Relaxed structures from a DFT study of interstitial Li at the Si core of the basal 90° Shockley partial in SiC (P63mc)

They can include metastable forms and reference structures, such as a clean host or a free molecule. Learned potentials proposed many of the starting structures, and made any amorphous part.

The defect in the dipole's cell (C448LiSi448, charge +1), relaxed in r2SCAN:
897
Lattice="19.5527 -20.1928 -1.5565 17.7566 20.1928 1.5522 0 0 12.3107" pbc="T T T"
Si 8.974 -2.385 -0.185
C 8.889 -5.503 -0.063
C 17.582 -17.965 -0.013
Si 19.375 -17.342 -0.009
C 19.456 -15.449 -0.01
Si 15.943 -14.794 -0.011
Si 21.245 -14.824 -0.011
C 15.971 -12.904 -0.011
C 21.284 -12.921 -0.013
Si 14.208 -12.273 -0.011
Si 19.513 -12.288 -0.012
Si 24.853 -12.311 -0.02
C 14.205 -10.401 -0.013
C 19.52 -10.396 -0.012
C 24.865 -10.399 -0.015
Si 12.43 -9.788 -0.014
Si 17.743 -9.765 -0.011
Si 23.084 -9.758 -0.012
Si 28.434 -9.763 -0.016
C 12.411 -7.916 -0.019
C 17.72 -7.873 -0.011
C 23.075 -7.846 -0.01
C 28.443 -7.831 -0.009
Si 8.883 -7.351 -0.035
Si 14.17 -7.281 -0.012
Si 19.488 -7.243 -0.01
Si 24.857 -7.203 -0.009
Si 30.236 -7.208 -0.017
C 14.129 -5.405 -0.009
C 19.435 -5.351 -0.008
C 24.828 -5.287 -0.003
C 30.261 -5.288 -0.02
Si 10.644 -4.886 -0.02
Si 5.409 -4.811 -0.021
Si 15.872 -4.748 -0.007
Si 21.199 -4.71 -0.009
Si 32.084 -4.691 -0.011
Si 26.619 -4.626 0.032
C 10.652 -3.055 -0.009
C 5.491 -2.926 -0.019
C 15.772 -2.857 0
C 21.084 -2.812 -0.012
C 32.165 -2.784 -0.016
Si 13.986 -2.254 0.002
Si 3.791 -2.238 0.011
Si 19.261 -2.2 -0.006
Si 24.636 -2.149 0.027
Si 30.38 -2.112 -0.025
C 13.783 -0.366 0.026
C 19.053 -0.313 -0.004
C 24.202 -0.293 -0.004
C 36.014 -0.304 -0.005
C 26.562 -2.686 0.094
C 4.056 -0.345 0.071
Si 5.933 0.244 0.122
Si 11.988 0.23 0.07
Si 27.172 0.538 0.38
Si 9.405 0.205 1.201
C 8.072 -3.027 1.362
Si 25.077 0.53 1.418
C 8.967 2.096 1.412
C 20.234 -17.98 1.533
C 22.121 -15.466 1.529
C 16.808 -15.432 1.527
Si 23.921 -14.851 1.521
Si 18.587 -14.808 1.527
C 13.326 -12.882 1.528
C 18.624 -12.912 1.527
C 23.954 -12.939 1.521
Si 16.858 -12.28 1.526
Si 22.179 -12.296 1.525
C 11.549 -10.409 1.526
C 16.86 -10.398 1.526
C 22.191 -10.395 1.527
C 27.54 -10.409 1.522
Si 9.773 -9.804 1.523
Si 15.085 -9.775 1.527
Si 20.408 -9.764 1.528
Si 25.761 -9.757 1.524
C 9.765 -7.942 1.511
C 15.062 -7.893 1.525
C 20.39 -7.864 1.529
C 25.762 -7.833 1.529
Si 11.529 -7.323 1.525
Si 16.823 -7.257 1.528
Si 22.165 -7.231 1.529
Si 27.549 -7.192 1.535
C 6.257 -5.455 1.515
C 11.508 -5.463 1.529
C 16.771 -5.371 1.531
C 22.115 -5.335 1.531
C 27.557 -5.269 1.547
Si 8.029 -4.876 1.457
Si 13.241 -4.786 1.529
Si 18.524 -4.728 1.531
Si 23.888 -4.689 1.537
Si 29.386 -4.659 1.533
C 2.89 -2.871 1.541
C 13.167 -2.896 1.541
C 18.41 -2.834 1.533
C 23.768 -2.796 1.543
C 29.455 -2.759 1.534
Si 6.373 -2.357 1.526
Si 11.395 -2.31 1.525
Si 16.606 -2.217 1.54
Si 21.93 -2.182 1.535
Si 33.121 -2.175 1.528
C 21.679 -0.297 1.535
C 33.366 -0.282 1.503
Si 19.881 0.327 1.542
Si 35.168 0.336 1.526
Si 29.932 0.395 1.528
C 14.38 2.178 1.549
C 19.723 2.22 1.541
Si 5.183 2.797 1.544
Si 10.751 2.758 1.515
Si 16.15 2.822 1.545
Si 21.464 2.866 1.541
Si 31.866 2.895 1.546
C 5.249 4.698 1.535
C 10.688 4.661 1.53
C 16.067 4.713 1.542
C 21.396 4.748 1.544
C 31.923 4.78 1.543
Si 7.057 5.308 1.508
Si 12.468 5.316 1.539
Si 17.835 5.356 1.542
Si 28.428 5.462 1.549
C 7.078 7.23 1.526
C 12.444 7.227 1.54
C 17.798 7.251 1.543
C 23.119 7.281 1.547
C 28.426 7.323 1.542
Si 10.655 7.854 1.537
Si 16.012 7.871 1.543
Si 21.34 7.889 1.544
Si 26.652 7.92 1.549
C 10.658 9.773 1.541
C 16.007 9.765 1.544
C 21.329 9.765 1.542
C 26.644 9.778 1.538
Si 14.229 10.402 1.544
Si 19.557 10.397 1.543
Si 24.867 10.386 1.54
C 14.252 12.309 1.547
C 19.572 12.287 1.544
C 24.866 12.251 1.535
Si 16.041 12.929 1.546
Si 21.347 12.9 1.542
C 16.097 14.824 1.549
C 21.39 14.781 1.543
Si 17.894 15.45 1.549
Si 27.663 -2.098 1.61
C 11.154 -0.42 1.591
C 1.347 -0.317 1.551
C 16.388 -0.331 1.557
Si 3.154 0.303 1.568
Si 14.566 0.285 1.582
C 3.355 2.194 1.551
C 30.089 2.288 1.561
C 24.912 2.382 1.551
Si 26.664 2.995 1.609
C 26.665 4.847 1.574
Si 23.144 5.405 1.552
C 18.007 17.346 1.555
Si 16.259 17.994 1.552
C 28.157 -0.24 1.738
C 6.746 -0.522 1.758
C 8.277 -0.526 2.471
Si 8.808 -2.356 2.905
Si 8.882 -7.338 3.045
C 8.878 -5.479 3.019
Si 10.617 -4.83 3.049
Si 24.681 -2.132 3.045
C 24.405 -0.245 2.998
C 30.822 -0.25 3.016
Si 22.543 0.357 3.048
Si 7.942 2.72 2.971
C 7.955 4.643 3.026
C 17.577 -17.964 3.066
Si 19.37 -17.341 3.069
C 19.454 -15.448 3.067
Si 15.953 -14.78 3.067
Si 21.243 -14.823 3.066
C 15.978 -12.897 3.067
C 21.283 -12.92 3.064
Si 14.211 -12.275 3.068
Si 19.512 -12.288 3.066
Si 24.856 -12.313 3.058
C 14.207 -10.404 3.066
C 19.52 -10.396 3.067
C 24.867 -10.4 3.063
Si 12.433 -9.792 3.064
Si 17.741 -9.767 3.067
Si 23.084 -9.759 3.066
Si 28.433 -9.762 3.064
C 12.418 -7.925 3.059
C 17.718 -7.875 3.067
C 23.076 -7.847 3.068
C 28.442 -7.831 3.074
Si 14.173 -7.283 3.063
Si 19.487 -7.244 3.068
Si 24.859 -7.207 3.068
Si 30.236 -7.208 3.076
C 14.132 -5.406 3.064
C 19.432 -5.354 3.07
C 24.832 -5.296 3.069
C 30.263 -5.289 3.084
Si 5.41 -4.817 3.065
Si 15.872 -4.746 3.07
Si 21.195 -4.714 3.07
Si 32.09 -4.699 3.075
Si 26.621 -4.628 3.076
C 5.497 -2.94 3.073
C 10.575 -2.936 3.056
C 15.769 -2.853 3.077
C 21.074 -2.82 3.07
C 32.184 -2.802 3.079
C 26.57 -2.691 3.078
Si 3.786 -2.247 3.08
Si 13.977 -2.247 3.085
Si 19.256 -2.202 3.074
Si 30.416 -2.114 3.071
C 13.697 -0.365 3.139
C 3.974 -0.349 3.11
C 19.036 -0.317 3.072
C 36.004 -0.302 3.076
Si 5.767 0.241 3.146
Si 0.508 0.321 3.094
Si 17.238 0.311 3.085
Si 32.569 0.36 3.053
C 6.069 2.132 3.067
C 11.661 2.121 3.086
C 17.068 2.204 3.081
C 22.353 2.245 3.081
C 32.715 2.255 3.077
C 27.53 2.376 3.147
Si 2.49 2.831 3.093
Si 13.45 2.783 3.089
Si 18.82 2.845 3.078
Si 24.067 2.93 3.101
Si 34.491 2.871 3.077
Si 29.283 3.001 3.093
C 13.376 4.682 3.08
C 18.74 4.73 3.08
C 24.031 4.799 3.101
C 29.301 4.851 3.083
Si 9.759 5.279 3.064
Si 15.155 5.336 3.082
Si 20.497 5.375 3.082
Si 25.782 5.449 3.106
Si 31.074 5.439 3.082
C 9.758 7.209 3.075
C 15.122 7.239 3.081
C 20.463 7.262 3.082
C 25.77 7.312 3.091
Si 7.978 7.862 3.069
Si 13.332 7.861 3.081
Si 18.682 7.879 3.081
Si 23.993 7.906 3.086
Si 29.312 7.922 3.082
C 13.332 9.768 3.083
C 18.672 9.765 3.082
C 23.983 9.77 3.08
Si 11.554 10.418 3.081
Si 16.898 10.4 3.082
Si 22.211 10.392 3.081
C 11.569 12.344 3.085
C 16.92 12.297 3.084
C 22.217 12.271 3.08
Si 18.7 12.918 3.084
Si 23.99 12.87 3.073
Si 13.368 12.95 3.084
C 18.755 14.808 3.087
C 13.413 14.851 3.086
Si 20.54 15.428 3.085
Si 15.225 15.466 3.087
C 15.33 17.365 3.089
Si 18.914 17.979 3.095
Si 11.818 0.22 3.187
Si 27.881 0.563 3.444
Si 8.339 0.214 4.293
C 8.058 -3.006 4.495
Si 29.976 0.54 4.473
C 8.796 2.082 4.502
C 20.232 -17.978 4.607
Si 22.04 -17.359 4.61
C 22.12 -15.464 4.603
C 16.806 -15.434 4.606
Si 18.586 -14.809 4.607
Si 23.92 -14.849 4.596
C 13.323 -12.888 4.607
C 18.623 -12.913 4.606
C 23.954 -12.938 4.597
Si 16.858 -12.28 4.607
Si 22.179 -12.296 4.602
C 11.55 -10.408 4.603
C 16.859 -10.397 4.607
C 22.191 -10.395 4.604
C 27.539 -10.41 4.599
Si 9.774 -9.805 4.598
Si 15.085 -9.773 4.605
Si 20.409 -9.763 4.605
Si 25.761 -9.757 4.603
C 9.765 -7.944 4.584
C 15.061 -7.89 4.604
C 20.391 -7.861 4.607
C 25.761 -7.832 4.608
Si 11.528 -7.321 4.589
Si 16.823 -7.256 4.606
Si 22.168 -7.228 4.607
Si 27.545 -7.183 4.613
C 6.257 -5.462 4.597
C 11.507 -5.457 4.582
C 16.77 -5.371 4.609
C 22.122 -5.329 4.608
C 27.535 -5.245 4.625
Si 8.021 -4.867 4.556
Si 13.247 -4.797 4.603
Si 18.523 -4.728 4.61
Si 23.9 -4.681 4.604
Si 29.34 -4.609 4.609
C 2.893 -2.865 4.621
C 13.181 -2.917 4.613
C 18.408 -2.835 4.613
C 23.803 -2.778 4.593
C 29.337 -2.631 4.606
Si 11.414 -2.363 4.626
Si 6.377 -2.298 4.609
Si 16.607 -2.218 4.617
Si 21.942 -2.18 4.6
Si 33.131 -2.175 4.609
C 1.362 -0.317 4.641
C 16.402 -0.331 4.624
C 21.678 -0.297 4.572
C 33.363 -0.282 4.607
Si 14.591 0.287 4.64
Si 19.878 0.326 4.598
Si 35.164 0.337 4.617
Si 25.12 0.381 4.582
C 3.369 2.189 4.634
C 14.396 2.181 4.622
C 19.718 2.219 4.616
C 24.96 2.28 4.634
C 30.146 2.39 4.619
Si 10.682 2.685 4.598
Si 5.204 2.782 4.627
Si 16.157 2.825 4.62
Si 21.458 2.866 4.615
Si 31.899 2.938 4.617
C 10.655 4.62 4.61
C 5.257 4.688 4.615
C 16.071 4.714 4.619
C 21.393 4.75 4.621
C 26.663 4.834 4.648
C 31.943 4.809 4.618
Si 7.064 5.294 4.587
Si 12.451 5.296 4.616
Si 17.837 5.358 4.619
Si 23.138 5.417 4.626
Si 28.429 5.451 4.63
C 7.081 7.222 4.604
C 12.436 7.216 4.618
C 17.799 7.252 4.62
C 23.115 7.289 4.625
C 28.426 7.317 4.623
Si 10.652 7.854 4.614
Si 16.013 7.871 4.62
Si 21.338 7.892 4.621
Si 26.653 7.919 4.625
C 10.658 9.773 4.619
C 16.007 9.766 4.621
C 21.328 9.767 4.62
C 26.644 9.776 4.615
Si 14.23 10.405 4.621
Si 19.556 10.397 4.621
Si 24.868 10.388 4.616
C 14.252 12.312 4.623
C 19.572 12.286 4.622
C 24.867 12.256 4.612
Si 16.041 12.93 4.623
Si 21.346 12.899 4.62
C 16.097 14.825 4.626
C 21.389 14.779 4.621
Si 17.894 15.451 4.626
C 18.006 17.349 4.633
Si 16.256 17.994 4.63
Si 27.384 -2.072 4.671
C 6.594 -0.402 4.688
Si 3.182 0.298 4.667
Si 26.67 2.976 4.666
C 11.024 -0.534 4.835
C 26.893 -0.236 4.795
C 9.482 -0.554 5.512
Si 8.974 -2.385 5.97
C 17.582 -17.965 6.142
Si 19.374 -17.342 6.146
C 19.456 -15.449 6.145
Si 15.943 -14.793 6.144
Si 21.245 -14.824 6.144
C 15.971 -12.904 6.144
C 21.284 -12.921 6.142
Si 14.208 -12.272 6.143
Si 19.513 -12.288 6.144
Si 24.853 -12.311 6.135
C 14.204 -10.401 6.143
C 19.52 -10.396 6.144
C 24.865 -10.399 6.141
Si 12.43 -9.787 6.141
Si 17.743 -9.765 6.144
Si 23.084 -9.758 6.143
Si 28.434 -9.762 6.139
C 12.411 -7.915 6.136
C 17.72 -7.873 6.145
C 23.075 -7.846 6.146
C 28.443 -7.831 6.147
Si 8.883 -7.351 6.12
Si 14.17 -7.281 6.143
Si 19.488 -7.243 6.146
Si 24.857 -7.203 6.147
Si 30.236 -7.207 6.139
C 8.889 -5.503 6.092
C 14.129 -5.405 6.146
C 19.435 -5.351 6.147
C 30.261 -5.288 6.135
Si 10.644 -4.886 6.136
Si 5.409 -4.811 6.134
Si 15.872 -4.748 6.149
Si 21.199 -4.71 6.146
Si 32.084 -4.691 6.144
C 10.652 -3.055 6.146
C 5.491 -2.926 6.136
C 21.084 -2.812 6.144
C 32.164 -2.783 6.139
Si 19.261 -2.2 6.149
Si 30.378 -2.11 6.126
C 24.199 -0.29 6.055
C 36.014 -0.304 6.15
C 30.644 -0.217 6.079
Si 22.462 0.347 6.116
Si 32.504 0.371 6.124
C 11.688 2.122 6.141
Si 7.953 2.723 6.09
C 7.958 4.646 6.125
Si 9.759 5.283 6.144
Si 7.978 7.862 6.146
C 24.828 -5.287 6.152
Si 26.619 -4.625 6.185
C 15.772 -2.857 6.156
C 26.562 -2.685 6.244
Si 13.986 -2.254 6.158
Si 3.791 -2.238 6.166
Si 24.638 -2.144 6.156
C 13.783 -0.366 6.182
C 4.056 -0.345 6.226
C 19.052 -0.313 6.152
Si 11.989 0.229 6.226
Si 0.503 0.323 6.167
Si 17.235 0.311 6.166
C 6.1 2.141 6.183
C 17.065 2.204 6.162
C 22.347 2.244 6.153
C 32.701 2.257 6.155
C 27.523 2.35 6.214
Si 13.463 2.795 6.152
Si 18.818 2.842 6.157
Si 24.064 2.935 6.151
Si 34.487 2.869 6.158
Si 29.281 2.95 6.17
C 13.381 4.689 6.155
C 18.739 4.729 6.159
C 24.03 4.8 6.161
C 29.295 4.821 6.168
Si 15.158 5.339 6.156
Si 20.496 5.375 6.159
Si 31.069 5.428 6.159
Si 25.781 5.454 6.172
C 9.759 7.211 6.152
C 15.124 7.241 6.158
C 20.463 7.262 6.16
C 25.769 7.314 6.166
Si 13.334 7.86 6.156
Si 18.681 7.88 6.16
Si 23.992 7.909 6.161
Si 29.313 7.925 6.158
C 13.334 9.766 6.158
C 18.672 9.765 6.16
C 23.983 9.772 6.157
Si 11.556 10.414 6.159
Si 16.898 10.4 6.16
Si 22.21 10.393 6.158
C 11.575 12.332 6.163
C 16.919 12.298 6.162
C 22.217 12.27 6.158
Si 13.37 12.948 6.164
Si 18.7 12.919 6.162
Si 23.991 12.867 6.152
C 13.419 14.848 6.168
C 18.754 14.809 6.164
Si 20.54 15.431 6.163
Si 15.227 15.465 6.166
C 15.336 17.364 6.17
Si 18.915 17.98 6.175
Si 5.934 0.244 6.278
Si 27.172 0.533 6.517
Si 9.405 0.205 7.356
C 8.072 -3.027 7.517
Si 25.029 0.483 7.463
Si 8.029 -4.876 7.612
C 8.967 2.096 7.568
C 20.234 -17.98 7.688
C 22.121 -15.466 7.684
C 16.808 -15.432 7.682
Si 23.921 -14.851 7.677
Si 18.587 -14.807 7.682
C 13.327 -12.881 7.683
C 18.624 -12.912 7.682
C 23.954 -12.939 7.676
Si 16.858 -12.28 7.682
Si 22.179 -12.296 7.681
C 11.549 -10.408 7.682
C 16.86 -10.397 7.682
C 22.191 -10.395 7.682
C 27.54 -10.408 7.678
Si 9.773 -9.804 7.679
Si 15.085 -9.775 7.682
Si 20.408 -9.763 7.683
Si 25.761 -9.757 7.68
C 9.764 -7.942 7.666
C 15.062 -7.893 7.681
C 20.391 -7.862 7.684
C 25.762 -7.832 7.685
Si 11.529 -7.323 7.681
Si 16.823 -7.256 7.684
Si 22.166 -7.228 7.684
Si 27.55 -7.191 7.69
C 6.257 -5.455 7.671
C 11.508 -5.463 7.684
C 16.771 -5.371 7.687
C 22.118 -5.331 7.686
C 27.557 -5.268 7.702
Si 13.24 -4.786 7.684
Si 18.524 -4.727 7.687
Si 23.891 -4.681 7.689
Si 29.386 -4.658 7.688
C 2.89 -2.871 7.697
C 13.166 -2.896 7.696
C 18.411 -2.833 7.689
C 23.776 -2.78 7.691
C 29.455 -2.757 7.689
Si 6.373 -2.357 7.681
Si 11.395 -2.31 7.681
Si 16.607 -2.217 7.696
Si 21.934 -2.179 7.688
Si 33.121 -2.175 7.682
C 11.154 -0.42 7.747
C 1.347 -0.317 7.706
C 16.389 -0.331 7.713
C 21.692 -0.293 7.685
C 33.364 -0.281 7.655
Si 3.154 0.303 7.723
Si 14.566 0.285 7.738
Si 19.885 0.328 7.695
Si 35.167 0.336 7.679
Si 29.936 0.397 7.675
C 3.355 2.194 7.706
C 14.38 2.178 7.705
C 19.72 2.22 7.695
C 30.086 2.29 7.712
C 24.924 2.375 7.714
Si 5.183 2.797 7.699
Si 10.752 2.758 7.67
Si 16.15 2.822 7.7
Si 21.455 2.869 7.689
Si 31.866 2.897 7.699
Si 26.698 3.039 7.71
C 5.249 4.698 7.69
C 10.688 4.661 7.686
C 16.067 4.713 7.697
C 21.395 4.75 7.699
C 31.923 4.781 7.698
C 26.669 4.866 7.725
Si 7.057 5.308 7.663
Si 12.468 5.316 7.694
Si 17.835 5.357 7.697
Si 23.14 5.413 7.701
Si 28.438 5.47 7.702
C 7.078 7.23 7.682
C 12.444 7.227 7.696
C 17.798 7.251 7.698
C 23.118 7.285 7.701
C 28.428 7.328 7.698
Si 10.655 7.854 7.693
Si 16.012 7.871 7.698
Si 21.339 7.891 7.699
Si 26.652 7.921 7.702
C 10.658 9.773 7.697
C 16.007 9.765 7.699
C 21.329 9.766 7.698
C 26.644 9.778 7.693
Si 14.229 10.402 7.699
Si 19.557 10.398 7.698
Si 24.867 10.386 7.695
C 14.252 12.309 7.702
C 19.572 12.287 7.7
C 24.866 12.252 7.69
Si 16.041 12.929 7.702
Si 21.347 12.9 7.697
C 16.097 14.824 7.704
C 21.39 14.781 7.698
Si 17.894 15.45 7.705
C 18.006 17.346 7.711
Si 16.259 17.994 7.708
Si 27.663 -2.099 7.762
C 6.746 -0.522 7.913
C 28.154 -0.235 7.895
C 8.277 -0.526 8.626
Si 8.808 -2.357 9.061
Si 7.942 2.72 9.127
C 17.577 -17.964 9.221
Si 19.371 -17.341 9.225
C 19.454 -15.448 9.222
Si 15.954 -14.78 9.223
Si 21.243 -14.822 9.221
C 15.978 -12.897 9.222
C 21.282 -12.92 9.22
Si 14.211 -12.275 9.224
Si 19.512 -12.288 9.221
Si 24.855 -12.313 9.213
C 14.207 -10.403 9.222
C 19.52 -10.396 9.222
C 24.867 -10.399 9.219
Si 12.433 -9.792 9.22
Si 17.742 -9.767 9.222
Si 23.084 -9.758 9.221
Si 28.433 -9.762 9.219
C 12.418 -7.925 9.215
C 17.719 -7.874 9.223
C 23.076 -7.845 9.223
C 28.442 -7.83 9.229
Si 8.882 -7.338 9.201
Si 14.173 -7.282 9.218
Si 19.488 -7.243 9.223
Si 24.858 -7.204 9.223
Si 30.236 -7.207 9.231
C 8.878 -5.479 9.175
C 14.132 -5.406 9.219
C 19.434 -5.352 9.226
C 24.832 -5.29 9.224
C 30.263 -5.288 9.24
Si 5.41 -4.817 9.22
Si 10.617 -4.83 9.204
Si 15.872 -4.746 9.226
Si 21.197 -4.711 9.225
Si 32.09 -4.699 9.23
Si 26.623 -4.627 9.231
C 5.497 -2.94 9.228
C 10.575 -2.936 9.211
C 15.769 -2.853 9.233
C 21.079 -2.816 9.226
C 32.184 -2.802 9.235
C 26.574 -2.689 9.234
Si 3.786 -2.247 9.236
Si 13.977 -2.247 9.24
Si 19.259 -2.201 9.229
Si 24.69 -2.128 9.197
Si 30.417 -2.115 9.225
C 19.044 -0.316 9.227
C 36.003 -0.302 9.231
C 24.426 -0.222 9.155
C 30.824 -0.247 9.169
Si 0.508 0.321 9.249
Si 17.241 0.311 9.24
Si 22.545 0.363 9.204
Si 32.573 0.361 9.206
Li 25.849 1.5 9.208
C 6.069 2.132 9.222
C 11.661 2.121 9.241
C 17.068 2.204 9.237
C 22.339 2.249 9.235
C 32.713 2.256 9.232
Si 2.49 2.831 9.248
Si 13.451 2.783 9.244
Si 18.819 2.845 9.234
Si 34.491 2.872 9.232
Si 29.295 3.004 9.249
C 7.955 4.643 9.181
C 13.377 4.682 9.235
C 18.74 4.731 9.236
C 29.301 4.852 9.239
Si 9.758 5.279 9.22
Si 15.155 5.336 9.237
Si 20.496 5.377 9.237
Si 31.076 5.44 9.237
C 9.758 7.209 9.23
C 15.122 7.239 9.237
C 20.463 7.263 9.238
C 25.77 7.313 9.246
Si 7.978 7.862 9.224
Si 13.332 7.861 9.237
Si 18.681 7.88 9.237
Si 23.992 7.909 9.241
Si 29.314 7.925 9.238
C 13.332 9.768 9.238
C 18.672 9.765 9.237
C 23.983 9.771 9.235
Si 11.554 10.419 9.236
Si 16.898 10.4 9.238
Si 22.21 10.393 9.236
C 11.569 12.344 9.24
C 16.919 12.298 9.24
C 22.217 12.271 9.235
Si 18.7 12.919 9.239
Si 23.99 12.87 9.229
Si 13.368 12.95 9.239
C 18.755 14.808 9.242
C 13.413 14.852 9.241
Si 20.54 15.428 9.24
Si 15.224 15.466 9.243
C 15.33 17.366 9.244
C 13.697 -0.365 9.295
C 3.974 -0.349 9.265
Si 5.767 0.241 9.301
Si 11.818 0.22 9.342
C 27.543 2.379 9.31
Si 24.02 2.966 9.256
C 24.028 4.813 9.256
Si 25.783 5.454 9.264
Si 18.914 17.979 9.25
Si 27.948 0.533 9.626
Si 8.339 0.214 10.448
Si 30.012 0.539 10.645
C 9.765 -7.944 10.739
Si 11.528 -7.321 10.745
C 11.507 -5.457 10.737
Si 8.021 -4.867 10.711
C 8.058 -3.006 10.651
C 21.693 -0.293 10.735
C 8.796 2.082 10.658
Si 7.064 5.294 10.743
C 20.233 -17.978 10.762
Si 22.04 -17.359 10.766
C 22.12 -15.464 10.758
C 16.806 -15.434 10.761
Si 18.587 -14.809 10.762
Si 23.92 -14.849 10.752
C 13.323 -12.888 10.762
C 18.623 -12.913 10.761
C 23.954 -12.938 10.752
Si 16.858 -12.28 10.762
Si 22.179 -12.296 10.757
C 11.55 -10.409 10.759
C 16.86 -10.397 10.762
C 22.191 -10.394 10.759
C 27.539 -10.409 10.755
Si 9.774 -9.805 10.754
Si 15.085 -9.773 10.76
Si 20.409 -9.762 10.761
Si 25.761 -9.756 10.758
C 15.061 -7.89 10.759
C 20.392 -7.86 10.762
C 25.761 -7.83 10.763
Si 16.823 -7.256 10.761
Si 22.169 -7.226 10.762
Si 27.545 -7.183 10.768
C 6.257 -5.462 10.752
C 16.77 -5.371 10.764
C 22.125 -5.325 10.763
C 27.535 -5.244 10.781
Si 13.247 -4.797 10.758
Si 18.524 -4.728 10.765
Si 23.902 -4.675 10.761
Si 29.341 -4.609 10.765
C 2.893 -2.865 10.776
C 13.181 -2.918 10.768
C 18.409 -2.834 10.768
C 23.811 -2.765 10.753
C 29.337 -2.628 10.763
Si 11.414 -2.363 10.781
Si 6.377 -2.298 10.764
Si 16.608 -2.218 10.772
Si 21.946 -2.177 10.758
Si 33.132 -2.176 10.765
Si 27.385 -2.078 10.831
C 6.594 -0.402 10.843
C 1.361 -0.317 10.796
C 16.403 -0.331 10.778
C 33.364 -0.282 10.762
Si 3.182 0.298 10.822
Si 14.592 0.287 10.795
Si 19.884 0.327 10.756
Si 25.076 0.309 10.845
Si 35.165 0.338 10.773
C 3.369 2.189 10.79
C 14.396 2.181 10.778
C 19.715 2.22 10.772
C 24.964 2.268 10.787
C 30.147 2.391 10.78
Si 10.682 2.685 10.754
Si 5.204 2.782 10.783
Si 16.157 2.825 10.776
Si 21.449 2.868 10.778
Si 31.902 2.94 10.775
C 10.655 4.62 10.765
C 5.257 4.688 10.77
C 16.071 4.714 10.774
C 21.392 4.751 10.777
C 26.664 4.843 10.807
C 31.943 4.81 10.775
Si 12.451 5.296 10.771
Si 17.837 5.358 10.775
Si 23.134 5.425 10.788
Si 28.434 5.456 10.788
C 7.08 7.223 10.759
C 12.436 7.216 10.773
C 17.799 7.252 10.776
C 23.114 7.293 10.78
C 28.427 7.319 10.779
Si 10.652 7.854 10.769
Si 16.013 7.871 10.775
Si 21.336 7.894 10.777
Si 26.652 7.92 10.783
C 10.658 9.773 10.774
C 16.007 9.766 10.776
C 21.327 9.768 10.775
C 26.644 9.776 10.771
Si 14.23 10.405 10.776
Si 19.556 10.398 10.776
Si 24.868 10.388 10.773
C 14.252 12.312 10.778
C 19.571 12.287 10.778
C 24.867 12.256 10.767
Si 16.041 12.93 10.779
Si 21.346 12.899 10.775
C 16.097 14.825 10.781
C 21.389 14.779 10.777
Si 17.894 15.451 10.782
C 18.005 17.349 10.788
Si 16.256 17.994 10.785
Si 26.691 3.001 10.869
C 11.024 -0.534 10.991
C 26.888 -0.231 10.957
C 9.482 -0.554 11.668
C 30.653 -0.219 12.243
Si 7.953 2.723 12.245
Si 0.503 0.323 12.323
Si 17.235 0.311 12.32
Si 22.465 0.346 12.295
Si 32.511 0.371 12.285
C 6.1 2.141 12.339
C 11.688 2.122 12.297
C 17.065 2.204 12.318
C 22.346 2.242 12.306
C 32.703 2.257 12.312
Si 13.463 2.795 12.308
Si 18.818 2.842 12.315
Si 24.062 2.934 12.314
Si 34.488 2.869 12.314
Si 29.28 2.95 12.337
C 7.958 4.646 12.28
C 13.381 4.689 12.31
C 18.739 4.729 12.315
C 24.029 4.799 12.312
C 29.295 4.82 12.324
Si 9.759 5.283 12.299
Si 15.158 5.339 12.312
Si 20.496 5.375 12.317
Si 31.068 5.428 12.316
Si 25.781 5.451 12.341
C 9.759 7.211 12.307
C 15.124 7.241 12.313
C 20.463 7.262 12.316
C 25.769 7.312 12.323
Si 7.978 7.862 12.301
Si 13.334 7.86 12.311
Si 18.681 7.88 12.315
Si 23.993 7.908 12.319
Si 29.313 7.924 12.316
C 13.334 9.766 12.313
C 18.672 9.765 12.315
C 23.983 9.771 12.313
Si 11.556 10.414 12.314
Si 16.898 10.4 12.316
Si 22.21 10.392 12.314
C 11.575 12.332 12.318
C 16.919 12.298 12.317
C 22.217 12.27 12.313
Si 13.37 12.947 12.319
Si 18.7 12.919 12.317
Si 23.991 12.867 12.308
C 13.419 14.848 12.323
C 18.754 14.809 12.319
Si 20.54 15.431 12.318
Si 15.227 15.465 12.321
C 15.337 17.364 12.325
Si 18.915 17.98 12.33
C 27.523 2.353 12.394
